First-principles data

bare, unpassivated amorphous InGaZnO4, surface Zn atom (bonded to 3 O, and to N of the adsorbate; 1.1 Å below the adsorbate-free surface's top heavy atom) beside reacted ZrCp(NMe2)3 (split into C9H17N2Zr (on O and Zn) and C2H6N (on Ga)), coverage 0.86 × 10¹⁴ cm⁻² / PBEsol ΔSCF on r²SCAN+rVV10 geometries (remark: its lab check passed, but had no case like this; one small patch, and a learned potential made the glass; other products may be lower) / ΔBE(Zn 2p3/2) vs. the substrate peak: 0.36 eV
hydroxyl-covered wurtzite-type ZnO(0001) bearing 5.6 bridge-bonded OH groups per square nanometer, surface Zn atom (bonded to 3 O, and to Cl of the adsorbate; 1.3 Å below the adsorbate-free surface's top heavy atom) beside intact adsorbed MoO2Cl2, coverage 0.92 × 10¹⁴ cm⁻² / PBEsol ΔSCF on r²SCAN+rVV10 geometries (remark: its lab check passed, but had no case like this; the slab has an unscreened polarization field; partly dissociated, with a bond stretched by over 18%; the slab's own field lowers the top's lines by roughly 0.2 eV against the substrate's; a bond of the surface opens) / ΔBE(Zn 2p3/2) vs. the substrate peak: 0.32 eV